{"compound": "H4CaMgO4", "space_group": "C2/m", "method": "PBE+D3(BJ)", "hole mass (harmonic mean over directions) [m_e]": 1.356, "shear modulus (Hill average) [GPa]": 29.75, "Young's modulus (Hill average) [GPa]": 73.91, "Poisson's ratio (Hill average)": 0.242}
{"compound": "orthorhombic tridymite (silica)", "space_group": "C2221, orthorhombic", "system": "[100] axis strained uniaxially by +1%", "method": "r2SCAN meta-GGA", "remark": "doubtful", "hole mass (harmonic mean over directions) [m_e]": 2.235}
{"compound": "ordered Ge0.125Si0.875C", "space_group": "R3m, rhombohedral", "system": "[0001] axis strained uniaxially by -2%", "method": "DFT (PBE)", "hole mass (harmonic mean over directions) [m_e]": 0.582, "energy relative to the unstrained cell [meV/atom]": 7.027, "uniaxial stress, positive in tension [GPa]": -10.52}
{"compound": "Ge4SSeTe2", "system": "2D slab", "method": "DFT (PBE)", "hole mass (harmonic mean over directions) [m_e]": 0.162}
{"compound": "LaOH", "space_group": "Fddd, orthorhombic", "method": "DFT (PBEsol)", "hole mass (harmonic mean over directions) [m_e]": 1.118}
{"compound": "ScInSiGeO7", "space_group": "P1, triclinic", "method": "revPBE", "hole mass (harmonic mean over directions) [m_e]": 2.148}
{"compound": "InGaAlP3", "space_group": "P3m1, trigonal", "method": "r2SCAN meta-GGA", "hole mass (harmonic mean over directions) [m_e]": 0.272, "shear modulus (Hill average) [GPa]": 45.81, "Young's modulus (Hill average) [GPa]": 115.5, "elastic constant C11 [GPa]": 147.8, "elastic constant C12 [GPa]": 48.77}
{"compound": "cadmium metasilicate", "space_group": "R32, rhombohedral", "system": "same cell size and shape as ZnSiO3", "method": "WC", "hole mass (harmonic mean over directions) [m_e]": 1.152}
{"compound": "Mg2ZnCdO4", "space_group": "P-4m2, tetragonal", "method": "PBE+D3", "remark": "doubtful", "hole mass (harmonic mean over directions) [m_e]": 0.743}
{"compound": "NaLiTa2O6", "space_group": "P4/mmm, tetragonal", "method": "r2SCAN meta-GGA", "remark": "doubtful", "hole mass (harmonic mean over directions) [m_e]": 1.784}
{"compound": "Li2AgBr3", "space_group": "C2/m, monoclinic", "method": "DFT (PBE)", "remark": "doubtful", "hole mass (harmonic mean over directions) [m_e]": 0.979}
{"compound": "Cs2NaSbCl6 double perovskite", "space_group": "Fm-3m, cubic", "method": "DFT (PBE)", "hole mass (harmonic mean over directions) [m_e]": 2.305}
{"compound": "ordered ZrS1.75Se0.25", "space_group": "P3m1, trigonal", "method": "PBE+D3(BJ)", "hole mass (harmonic mean over directions) [m_e]": 0.304}
{"compound": "BaMoS4", "space_group": "I41/a, tetragonal", "system": "[001] axis strained uniaxially by -2%", "method": "r2SCAN meta-GGA", "hole mass (harmonic mean over directions) [m_e]": 1.305, "energy relative to the unstrained cell [meV/atom]": 1.162, "uniaxial stress, positive in tension [GPa]": -0.600}
{"compound": "Li2NbBiO6", "space_group": "R-3, rhombohedral", "system": "uniaxially strained by +3% along [0001], zero transverse strain", "method": "DFT (PBE)", "hole mass (harmonic mean over directions) [m_e]": 2.280}
{"compound": "GeTiO3", "space_group": "I4/m, tetragonal", "system": "at p = 0.5 GPa", "method": "DFT (PBE)", "hole mass (harmonic mean over directions) [m_e]": 1.104}
{"compound": "Ge6SeTe5", "space_group": "Cm", "system": "-2% biaxial strain in the (001) plane", "method": "DFT (PBEsol)", "remark": "doubtful: the gap is so narrow that the bands may be inverted", "hole mass (harmonic mean over directions) [m_e]": 0.136}
{"compound": "MgZn5Se3Te3", "space_group": "P3m1", "method": "LAK", "remark": "doubtful: the differences between the cells may be largely numerical noise or rounding", "hole mass (harmonic mean over directions) [m_e]": 0.322}
{"compound": "MgZn5O6", "space_group": "C222, orthorhombic", "system": "[001] axis strained uniaxially by +3%", "method": "DFT (PBEsol)", "hole mass (harmonic mean over directions) [m_e]": 0.504, "energy relative to the unstrained cell [meV/atom]": 1.919, "uniaxial stress, positive in tension [GPa]": 1.884}
{"compound": "Ca2WTeO8", "space_group": "I-4, tetragonal", "system": "(100)-plane biaxial strain: -2%", "method": "r2SCAN meta-GGA", "remark": "doubtful", "hole mass (harmonic mean over directions) [m_e]": 3.074}
{"compound": "PbCaHf2O6", "space_group": "P4/mmm, tetragonal", "method": "WC", "hole mass (harmonic mean over directions) [m_e]": 0.514}
{"compound": "Al2CaS4", "space_group": "Fd-3m, cubic", "method": "DFT (PBE)", "hole mass (harmonic mean over directions) [m_e]": 1.820}
{"compound": "hafnon (hafnium silicate)", "method": "DFT (PBE)", "hole mass (harmonic mean over directions) [m_e]": 2.393}
{"compound": "LaLuAl2O6", "space_group": "I-42m, tetragonal", "system": "at p = 6 GPa", "method": "DFT (PBE)", "hole mass (harmonic mean over directions) [m_e]": 1.082}
{"compound": "Al2B4N5P", "space_group": "Amm2, orthorhombic", "method": "PBE+D3(BJ)", "hole mass (harmonic mean over directions) [m_e]": 1.139}
{"compound": "ordered Ge0.5Si0.5O2", "space_group": "Fmmm, orthorhombic", "method": "r2SCAN meta-GGA", "remark": "doubtful", "hole mass (harmonic mean over directions) [m_e]": 1.739}
{"compound": "HfZrO4", "space_group": "P-4m2", "method": "DFT (PBE)", "remark": "doubtful", "hole mass (harmonic mean over directions) [m_e]": 1.547}
{"compound": "Li2TaNbO6", "space_group": "R3", "system": "-3% uniaxial strain along [0001], other dimensions held", "method": "GLLB-SC", "remark": "doubtful", "hole mass (harmonic mean over directions) [m_e]": 3.053}
{"compound": "ScGaAl2S6", "space_group": "R3", "method": "DFT (PBEsol)", "hole mass (harmonic mean over directions) [m_e]": 0.922}
{"compound": "ordered Hf0.75Ti0.25S2", "space_group": "P-4m2, tetragonal", "method": "DFT (PBE)", "hole mass (harmonic mean over directions) [m_e]": 0.304}
{"compound": "Hf2ZrS6", "system": "2D slab, biaxial strain ε∥ = +2%", "method": "SCAN", "hole mass (harmonic mean over directions) [m_e]": 0.273}
{"compound": "potassium hexabromotellurate", "space_group": "Fm-3m, cubic", "system": "at p = 2 GPa", "method": "GLLB-SC", "hole mass (harmonic mean over directions) [m_e]": 1.338}